Calculations on Hf3S2SeTe3 (R3) with r2SCAN+rVV10 yield a formation enthalpy of -1.4 eV/atom.
Calculations on KGeP (P3m1) with DFT-PBEsol yield a Debye temperature from elastic constants of 308.5 K.